Simulation summary

formula	symmetry	system	functional	remark	result	observed
CsCaLaCl6	P312	-	DFT-PBEsol	-	shear modulus (Hill average) 4.35 GPa; Young's modulus (Hill average) 11.61 GPa; elastic constant C11 24.54 GPa; elastic constant C12 15.29 GPa; elastic constant C13 8.02 GPa	-
Sc2Co5IrB4	Cmmm	-	DFT-r2SCAN	doubtful: the cell and its end members may not have kept one structure	energy of mixing from ScIr3B2 and ScCo3B2 in the P6/mmm structure -2.647 meV/atom	-
BiAlO3	P4mm	-	DFT-PBEsol	-	lowest optical phonon at the zone centre (negative if imaginary) 31.64 cm⁻¹	-
BaSnSb2O8	P-3m1	-	PBEsol+D3(BJ)	doubtful	hole mass (harmonic mean over directions) 1.985 m_e	-
Ta3MoAl2C2	P3m1	-	DFT-HSE06	doubtful: it includes the strain energy of another functional's geometry	formation energy -0.54 eV per atom	-
Cd5SSe3Te	R3m	uniaxial [11-20] strain of -1.2%	DFT-HSE06	-	calculated band gap 0.74 eV	-
Al4S4TeSe	Cm	-4.5% isotropic strain within the (100) plane	vdW-DF-cx	-	calculated smallest direct gap 0.913 eV	-
Sn2SiGeO8	I-4m2	-	DFT (LDA)	-	volume 11.0 Å³ per atom	-
Sr2YScNi4Zn2	C222	lattice fixed to that of Sr2YScPt4Zn2	DFT-r2SCAN	-	mean distance to the nearest neighbour 2.779 Å; mean distance from the Ni site to its 5 nearest neighbours 2.719 Å	-
aluminum arsenide	P4/nmm	-	rev-vdW-DF2	doubtful: the gap is so narrow that the bands may be crossed or inverted	calculated smallest direct gap 0.034 eV	AlAs (F-43m): smallest direct gap 3.02 eV (300 K)
C40 chromium disilicide	P6_222	under an applied pressure of 10 GPa	GW (G0W0 from r²SCAN)	-	calculated smallest direct gap 0.872 eV	CrSi2 (P6222) at ambient pressure: smallest direct gap 0.67 eV (optical absorption)
C3Si5Ge8	R3m	-	DFT-PBEsol	-	elastic constant C33 231.9 GPa; elastic constant C44 58.33 GPa; Poisson's ratio (Hill average) 0.238; Vickers hardness (empirical estimate) 9.075 GPa; longitudinal speed of sound in a polycrystal 6.283 km/s; transverse speed of sound in a polycrystal 3.683 km/s	-
InGa2Sb3	C2221	-	PET-OMat-S (machine-learned potential)	-	elastic Debye temperature 216.1 K	-
KNaZn2P2	P-3m1	-	DD-PBE0	-	calculated smallest direct gap 1.721 eV	-
NbVN	P31m	-	TM	-	calculated band gap 0.00 eV	-
Sc2MoZn	P4/mmm	-	MS1	doubtful: it includes the strain energy of another functional's geometry	formation energy -0.01 eV per atom	-